Calculated properties

Formula	Space group	Case	Functional	Remark	Density of states within about 0.2 eV of the Fermi level [states/eV per atom]
Ti4GeSi	P4/mcc	(101) surface, 9.6 Å film	LDA	-	0.896
ZrTi2Mn	P4/mmm, No. 123	(110) face, 4.2 Å film	LDA	-	1.186
ScPdSi	P-6m2, No. 187	(11-20) face, 6.3 Å film	PBEsol	doubtful: the cells may differ in a second way, such as a distortion that only some of them made, so their differences needn't come from the stated change	0.559
ZrTa2Nb3	P4/mmm, No. 123	(110) face, 9.3 Å film	r²SCAN+SOC	-	1.336